First-principles data

1. In5ZnCa in P4/mmm, no. 123: MS1 (remark: doubtful: it includes the strain energy of another functional's geometry) heat of formation -0.21 eV/atom
2. NbHf3C2N2 in Pmm2, no. 25: optB88-vdW electronic DOS in a window of about ±0.2 eV centered on the Fermi energy 0.254 states/eV per atom
3. V2NbHfN4 in P3m1, no. 156: r2SCAN+rVV10 computed energy gap 0.00 eV
4. L12 PbPt3: WC electronic DOS in a window of about ±0.2 eV centered on the Fermi energy 0.299 states/eV per atom, average Fermi velocity 2.932 10⁵ m/s
5. PtWNb6 in I4/mmm, no. 139: r2SCAN heat of formation -0.17 eV/atom
6. Cu2CdSiSe2Te2 in Fmm2: PBEsol0 computed energy gap 1.85 eV
7. CV2 in P-3m1, no. 164, uniaxial strain ε = +3% along [0001]: PBEsol (remark: doubtful) average Fermi velocity 2.044 10⁵ m/s
8. ZrPtSe3Te in P3m1, no. 156: HSE06 computed energy gap 0.00 eV
9. AlTi2Ru3 in P-3m1, no. 164: PET-OMAD-S (machine-learned potential) bulk modulus B 205 GPa
10. LaSi2 in P6_3mc, no. 186: PBEsol ρλ product along [001] 21.21 10⁻¹⁶ Ω m²
11. Al4Ru5W in P4/mmm, no. 123: BLYP electronic DOS in a window of about ±0.2 eV centered on the Fermi energy 0.759 states/eV per atom
12. AgPO3 in C2/m, no. 12, same cell size and shape as AgAsO3: optB88-vdW computed energy gap 0.18 eV
13. VBiSrBaO6 in R3, no. 146: PET-OMat-S (machine-learned potential) lowest optical phonon frequency at Γ (imaginary shown as negative) 94.84 cm-1
14. SrGeSe2 in Cm, no. 8: r2SCAN electron effective mass 0.55 m_e
15. L12 AgCu3: r2SCAN intrinsic resistivity at 300 K 2.6 μΩ·cm
16. Mg2TeS in Cm: rVV10 cell volume per atom 27.8 A^3/atom